## Cu4Ag3Ni [Pmm2]
r²SCAN results
D(E) averaged from about 0.2 eV below to about 0.2 eV above EF: 0.284 states/eV per atom

## CsGeO6Cl [P312]
HSE results
E_form: -0.46 eV/atom

## In3PAs2 [P-3m1]
r²SCAN results
remark: doubtful
D(E) averaged from about 0.2 eV below to about 0.2 eV above EF: 0.463 states/eV per atom

## Sc2Mg2O5 [P6_3/mmc], -4.5% strain along [1-100], no Poisson relaxation
r²SCAN results
energy relative to the unstrained structure: 21.12 meV per atom
σ_uniaxial (tensile > 0): -12.17 GPa

## Zn2CoMn [I4/mmm], P = 3 GPa
r2SCAN+rVV10 results
calculated band-gap energy: 0.00 eV

## HgNa4P2 [R-3m], -0.75% uniaxial deformation along [0001]
GGA-PBEsol results
calculated band-gap energy: 0.96 eV

## CoB2 [Pmmn]
GGA-PBEsol results
V/N: 7.7 A^3/atom

## Zr2WMo [P4mm]
GGA-PBEsol results
calculated band-gap energy: 0.00 eV

## CuCo3TiTa [R3m], +0.8% uniaxial deformation along [0001]
MS-B86bl results
D(E) averaged from about 0.2 eV below to about 0.2 eV above EF: 1.118 states/eV per atom

## RhSr2CdO5 [Immm], -0.75% isotropic strain within the (001) plane
PBEsol+DMFT results
maximum dynamically screened moment of a d shell in the paramagnetic state: 0.247 Bohr magnetons
instantaneous d-shell moment (maximum over sites): 1.351 Bohr magnetons
m*/m_band: 1.284

## vanadium monoselenide [Pnma]
GGA-PBEsol results
calculated band-gap energy: 0.00 eV

## BiSnCsBr6 [P312]
GGA-PBEsol results
calculated minimum direct band gap: 2.486 eV